Computed values

Formula  Symmetry  System  Theory  Remark  Result
GaAl7N8  Cm  Ba on Al's site, an ordered alloy, on the 2a site with 4 N neighbours at a mean 1.90 Å  DD-RSH-CAM  -  distance from the Ba atom to its nearest neighbour, N (charge +3) 2.37 Å; displacement of the Ba atom from the lattice site (charge +3) 0.02 Å; distance from the Ba atom to its nearest neighbour, N (charge +2) 2.36 Å; displacement of the Ba atom from the lattice site (charge +2) 0.14 Å; distance from the Ba atom to its nearest neighbour, N (charge +1) 2.34 Å; displacement of the Ba atom from the lattice site (charge +1) 0.18 Å
AlClF<sub>2</sub> on Al-terminated D0₂₃-ZrAl<sub>3</sub>(110)  -  -  detailed balance with unit sticking on rev-vdW-DF2  this method missed its lab check on binding energies  log10 of the desorption rate constant in s⁻¹ (200 °C) -6.9; log10 of the desorption rate constant in s⁻¹ (300 °C) -2.7; log10 of the desorption rate constant in s⁻¹ (400 °C) 0.2
Si<sub>0.5</sub>Ge<sub>0.5</sub>(100)-2×1 with one H saturating the dangling bond of each dimer atom  -  etch step (*Si)Ge(OH)3 + H2O(g) + H2O(g) → *SiH + Ge(OH)4(g) + H2O(g) (H2O breaking the last Ge-Si back bond, with a second H2O as the proton's relay; once the site has reacted with 2 H2O), Ge center with bond distances of 1.78, 1.79 and 1.80 Å to O and 2.40 Å to Si before reaction, 2.40 Å bond cleaved, 1.22 nm² simulation cell  transition-state theory on HSE06-D3(BJ)//r2SCAN+rVV10 with a CCSD(T) cluster correction  r2SCAN+rVV10 missed its lab check on barriers; one random arrangement of the alloy; the relay never takes the proton  log10 of the rate constant of crossing the barrier in s⁻¹ (from the adsorbed state, 25 °C) -23.6; log10 of the rate constant of crossing the barrier in s⁻¹ (from the adsorbed state, 250 °C) -8.2; log10 of the rate constant of crossing the barrier in s⁻¹ (from the adsorbed state, 600 °C) -0.1
HZO (HfZrO<sub>4</sub>)  Pc  N<sub>O</sub>-Sr<sub>Hf</sub>, polar orthorhombic phase, Hf and Zr in alternate (001) planes, charge +2, spin 1/2, on the O site with 2 Hf and 1 Zr at a mean 2.11 Å, about C1 symmetry, nucleus: Zr with 6 O at 1.99 to 2.48 Å and 1 N at 2.23 Å, 2.23 Å from the atom with the most spin  hybrid DFT (HSE06)  -  net f spin on the atom (in its PAW sphere) 0.001 electrons
isolated Zn adatom on Os(0001) at an A step (square microfacet)  -  -  transition-state theory on PBEsol with r2SCAN+rVV10's prefactor  the same calculation in r2SCAN+rVV10 missed its lab check on barriers; only a scale, as the barrier is under 3 kT  rate per path of hopping on the terrace (250 °C) 2.2e+11 s⁻¹; rate per path of hopping on the terrace (400 °C) 3.6e+11 s⁻¹
amorphous GaZnO_x (Ga/Zn = 5/1)  -  Ga atom (bonded to 4 O; 3.52 Å from the defect) at an O vacancy (charge 0; the missing O was bonded to 3 Ga; nearest metals Ga at 1.5 Å, Ga at 1.5 Å, Ga at 2.4 Å, Ga at 2.9 Å and Ga at 3.3 Å)  LAK on r2SCAN geometries  such values missed their lab check; a learned potential made the glass  quadrupole coupling C_Q of ⁷¹Ga -12.5 MHz
the gas-phase ligand exchange GaF3 + Al(C2H5)3 → Ga(C2H5)F2 + Al(C2H5)2F  -  -  ωB97X-D3(BJ)  -  reaction entropy at 298 K and 1 bar 21.6 J/(mol K)
transition state no. 3 in the aqueous reaction of the fluorine anion F⁻ that cleaves the Al-N bond of Al(NH<sub>2</sub>)<sub>2</sub>(NH<sub>3</sub>)-NHAl(NH<sub>2</sub>)<sub>2</sub>(NH<sub>3</sub>), an AlN cluster model  -  3 further explicit waters, etchant at 1 mol/L, a path on which the metal first binds the new group; at this point: Al-N breaks  B3LYP-D4/C-PCM  -  Al-N distance (bond to the leaving group) 3.110 Å; magnitude of the imaginary frequency 84 cm-1
monoclinic hafnium oxide  -  Al<sub>Hf</sub>-Nb<sub>Hf</sub>, charge +1, spin 1/2, about C1 symmetry, nucleus: Al with 6 O at 1.84 to 2.09 Å, part of the defect, 2.07 Å from the atom with the most spin  DD-PBE0 on HSE06 geometries  a lower, rearranged state exists; the isotropic part lacks core polarization  isotropic ²⁷Al hyperfine coupling a -16.4 MHz; axial ²⁷Al hyperfine coupling b (A∥ = a + 2b) 0.86 MHz
HfO<sub>2</sub>:(La,Nb) in the polar Pca2₁ phase, on 6.25% and 6.25% of cation sites respectively  -  biaxially strained (0%) (001) film, single Hf<sub>28</sub>La<sub>2</sub>Nb<sub>2</sub>O<sub>64</sub> SQS, coherent polarization reversal through the tetragonal structure  r2SCAN+rVV10  -  mean travel of the anions relative to the cations 0.558 Å; effective charge of an anion over its travel -1.96 e
Pt(111)/m-HfO<sub>2</sub>(010)/Pt(111) MIM stack  -  Hf atom (bonded to 7 O at 2.03 to 2.57 Å; bonded to the added O; 2.9 Å into the monoclinic HfO2(010) from the electrode's outer plane) at interstitial O (1.9 Å into the monoclinic HfO2(010) from the electrode's outer plane) in a stack  r2SCAN ΔSCF  atoms' shifts narrowly missed their lab check; one small model of the interface; the oxide's binding energies are probably too high  difference of the Hf 4f binding energy from that of gaseous HfF4 (the solid's counted from the Fermi level, and the gas's from the vacuum level) -9.38 eV
the first transition state in the aqueous cleavage of the Si-N bond of Si(OH)3-N(SiH3)2 (a cluster model of silicon nitride) by water (helped by acetic acid)  -  3 further explicit waters, etchant at 1 mol/L, associative path; at this point: Si-O forms  B3LYP-D4/C-PCM  -  Si-N distance (bond to the leaving group) 1.885 Å; magnitude of the imaginary frequency 122 cm-1; Si-O distance (forming bond) 2.344 Å; angle between the forming bond and the bond to the leaving group 175 degrees